Q: What does r2SCAN with HSE06 band edges give for a vacancy on the Mg sublattice in ordered Mg₀.₇₅Zn₀.₂₅O in Cmmm (2a site (0, 0, 0), most favorable growth conditions for the defect)?
A: The formation energy with Fermi level at valence band top (charge +2) is 3.38 eV, the formation energy with Fermi level at valence band top (charge -1) is 4.52 eV and the formation energy with Fermi level at valence band top (charge -2) is 6.21 eV.

Task: estimate the r2SCAN meta-GGA result for a (0001) slab of Zr₅CuBi₃ in P6₃/mcm (terminated by Zr₃Bi₃ over Zr₂Cu and, on the other side, terminated by Zr₂Cu over Zr₃Bi₃).
Answer: mean surface energy 1.32 J/m² and mean tensile surface stress averaged over directions 1.4 N/m

Task: estimate the r2SCAN with HSE06 band edges result for substitutional Si on the P site in Cu₂P₇ in C2/m (Wyckoff position 8j (0.02, 0.25, 0.58), chemical potential limit giving the lowest defect formation energy).
Answer: formation energy with Fermi level in mid gap 0.86 eV

Q: What does r2SCAN meta-GGA give for N on S's site next to a vacancy of Mo in 2H-MoS2 in P63/mmc (remark: N_S–v_Mo(-1) can rearrange into a lower defect; N_S–v_Mo can rearrange into a lower defect)?
A: The binding energy (positive if they attract) (N_S(0) + v_Mo(-1) → N_S–v_Mo(-1)) is 0.19 eV.

Task: estimate the r2SCAN+rVV10 result for a (201) slab of BaTe₃ in P-42₁m (terminated by half a plane of Ba over 3 Te).
Answer: filled surface states above valence top 0.13 eV and tensile surface stress averaged over directions 0.4 N/m

Task: estimate the HSE06 hybrid DFT result for a (110) slab of ordered Mg₀.₇₅Zn₀.₂₅Se in P-43m (terminated by MgZnSe₂ over Mg₂Se₂, from the bulk band edges).
Answer: ionization energy 6.89 eV

Q: What does r2SCAN meta-GGA give for a (120) slab of PtSnS in Pca2₁ (terminated by Pt over Sn₂S₂)?
A: The outer atoms move out from slab middle (Pt) is -0.26 Å.

Q: What does r2SCAN+rVV10 with HSE06 band edges give for substitutional Cd on the B site in hexagonal BN (remark: further charges may be stable)?
A: The zero phonon line (electron capture at charge 0) is 2.49 eV, the relaxation energy (electron capture at charge 0) is 0.42 eV, the mean phonon energy (electron capture at charge 0) is 136 meV, the classical barrier to nonradiative capture (electron capture at charge 0) is 2.53 eV, the emission peak if radiative (electron capture at charge 0) is 2.07 eV and the emission width at 300 K (electron capture at charge 0) is 0.57 eV.

Q: What does HSE06 hybrid DFT give for the (1-10) surface of CaSi2B2O8 in P-1 (ending in 2 B over CaO4, from the bulk band edges)?
A: The electron affinity is -0.83 eV.

Q: What does r2SCAN+U+rVV10 give for a (010) slab of CrF₅ in Pbcm (terminated by 2 F over F and Cr)?
A: The tensile surface stress averaged over directions is 0.1 N/m.

Q: What does r2SCAN meta-GGA give for a (210) slab of RbH₂PO₂ in Pnma (terminated by H over O)?
A: The tensile surface stress averaged over directions is -0.1 N/m.

Task: estimate the r2SCAN meta-GGA result for a (310) slab of Cu₂SiSe₂S in Cmc2₁ (terminated by Se (out of SiSe₂S) over Cu, SiSeS (out of SiSe₂S) and Cu).
Answer: outer atoms move out from slab middle (Se) -0.03 Å

Q: What does r2SCAN meta-GGA give for a (0001) slab of Y₂Co₃Ni in R-3m (terminated by Y over 3 Co)?
A: The work function is 2.30 eV.

Task: estimate the r2SCAN meta-GGA result for a (111) slab of YNiB₄ in I4/mmm (terminated by 3 B over 4 B).
Answer: work function 4.19 eV

Task: estimate the r2SCAN with HSE06 band edges result for interstitial O in Zn2WO4 in C2/c (in the growth that favours it most) (remark: further charges may be stable).
Answer: formation energy with Fermi level at valence band top (charge 0) 0.27 eV and formation energy with Fermi level at valence band top (charge -2) 4.14 eV

Task: estimate the r2SCAN meta-GGA result for a (001) slab of Zr₂Ag in I4/mmm (terminated by half a plane of Ag over Zr).
Answer: outer atoms move out from slab middle (Ag) -0.09 Å

Q: What does r2SCAN with HSE06 band edges give for substitutional Sm on the Ca site in Ca₄SiN₄ in P2₁/c (lattice site 4e (0.05, 0.08, 0.38), growth environment where the defect forms most readily)?
A: The formation energy with Fermi level in mid gap is -0.31 eV.

Task: estimate the HSE06 hybrid DFT result for a defect pair of substitutional Cu on the Zn site and substitutional S on the O site in ZnO (remark: Cu_Zn–S_O can rearrange into a lower defect; at or just beyond a band edge in HSE06).
Answer: transition level above valence band (0/-1) 2.60 eV and transition level below conduction band (0/-1) -0.07 eV

Task: estimate the r2SCAN meta-GGA result for a neutral vacancy on the Ge sublattice in YFe₂Ge₂ in I4/mmm (Ge-rich chemical potentials).
Answer: defect formation energy 2.55 eV

Q: What does r2SCAN meta-GGA give for a neutral vacancy on the Si sublattice in ordered TiGe₁.₅Si₀.₅ in Pmma (Si-rich chemical potentials)?
A: The unrelaxed formation energy is 0.80 eV and the change of net moment is 0.0 μB.

Task: estimate the r2SCAN with HSE06 band edges result for a Zn-on-N antisite defect in MgZn₂N₂ in P-3m1 (remark: further charges may be stable).
Answer: emission width at 300 K (hole capture at charge +2) 0.41 eV

Q: What does r2SCAN with HSE06 band edges give for a vacancy on the Zn sublattice in kesterite-type Cu₂ZnSnS₄ (at the defect's most favorable μ limit) (remark: further charges may be stable)?
A: The formation energy with Fermi level at valence band top (charge 0) is 2.15 eV, the formation energy with Fermi level at valence band top (charge -1) is 2.27 eV and the formation energy with Fermi level at valence band top (charge -2) is 2.63 eV.

Task: estimate the r2SCAN meta-GGA result for the (121) surface of Ti2Ga3 in P4/m (ending in Ti2Ga3 over Ti2Ga3).
Answer: tensile surface stress averaged over directions 2.0 N/m

Q: What does r2SCAN meta-GGA give for the (110) surface of Mg2SnGeP4 in I-4 (ending in MgGeP2 over P, from the bulk band edges)?
A: The ionization energy is 5.67 eV.

Task: estimate the r2SCAN with HSE06 band edges result for a Ge-on-Mg antisite defect in post-perovskite MgGeO₃ in Cmcm (remark: further charges may be stable).
Answer: emission width at 300 K (hole capture at charge 0) 0.70 eV

Q: What does r2SCAN with HSE06 band edges give for interstitial Te in BaGeTeO₆ in P312?
A: The unpaired electrons (charge +4) is 0.00, the unpaired electrons (charge +3) is 1, the unpaired electrons (charge +2) is 0.00, the unpaired electrons (charge +1) is 1 and the unpaired electrons (charge 0) is 0.00.

Q: What does r2SCAN meta-GGA give for a (100) slab of RuSbAs in Pmn2₁ (terminated by half a plane of RuSbAs over RuSbAs)?
A: The surface energy is 1.34 J/m2.

Task: estimate the HSE06 hybrid DFT result for substitutional Tb on the Cu site in CuNbO₃ in C2/m (Wyckoff position 4g (0, 0.15, 0)) (remark: further charges may be stable; 4f levels left out).
Answer: transition level above valence band (+2/+1) 1.59 eV and transition level below conduction band (+2/+1) 0.61 eV

Q: What does r2SCAN with HSE06 band edges give for substitutional C on the O site in Li₂Mg₂P₃O₉N in P2₁3 (Wyckoff position 12b (-0.01, 0.63, 0.1), chemical potentials fixed by the host's decomposition products)?
A: The formation energy with Fermi level in mid gap is 5.32 eV.

Q: What does r2SCAN meta-GGA give for a (10-10) slab of Y₅In₃ in P6₃/mcm (terminated by YIn over Y and, on the other side, terminated by Y over Y and In)?
A: The mean surface energy is 1.09 J/m² and the mean tensile surface stress averaged over directions is 0.4 N/m.

Q: What does HSE06 hybrid DFT give for BiS₂ in C2/m?
A: The calculated layer band gap is 2.20 eV.

Q: What does r2SCAN+rVV10 give for a (001) slab of C₄H₁₄CdCl₄N₂ in P2₁/c (terminated by H (out of HCl) over Cl (out of HCl) and H)?
A: The tensile surface stress averaged over directions is 0.1 N/m.